[HSE06] Si substituting for Hf near the a-HfO2/a-SiO2 interface, a-HfO2 side, 0.3 Å from interface 2, site with 7 O nearest neighbors (remark: one site in one model; a metastable level; involves a charge at which the stack's own anions bond to each other; not converged with the cell's size; this method missed its lab check): transition level above valence band of amorphous HfO2 (+2/+1) = 1.54 eV, transition level below conduction band of amorphous HfO2 (+2/+1) = 4.02 eV, transition level above valence band of amorphous SiO2 (+2/+1) = 2.01 eV, transition level below conduction band of amorphous SiO2 (+2/+1) = 5.47 eV
[r2SCAN+rVV10] clean β-Si3N4(0001) slab, C atom (in C3H7O; bonded to H, O and 2 C) of reacted iPrOH (split into C3H7O (on Si) and H (on N)), coverage = 0.67/nm2 (remark: the surface is metastable, as it has a lower form; other products may be lower): bond length C-H = 1.09 Å, bond length C-O = 1.44 Å, shortest bond length C-C = 1.51 Å, longest bond length C-C = 1.52 Å, height above the adsorbate-free surface's top heavy atom = 2.3 Å
[harmonic transition-state theory on RPBE//rev-vdW-DF2] splitting of surface-bound MoO2Br2 into adsorbed MoO2Br and one bromine adatom on the silicon-terminated (110) face of Mo3Si precovered with 17.7 molybdenum atoms per square nanometer, lateral cell area: 1.35 nm² (remark: may be too fast, as any rise to the separated fragments isn't counted): log10 of the reaction probability per collision from the gas (300 °C) = 0.0
[r2SCAN+rVV10] initially clean, siloxane-terminated α-quartz SiO2(0001) with 1.4 O/nm² replaced by Cl (2 Cl per O), A = 1.44 nm² per surface cell (remark: a rebuilt layer, which a real surface needn't reach): shift of the vacuum level from the unmodified surface (against the potential deep in the slab) = 0.02 eV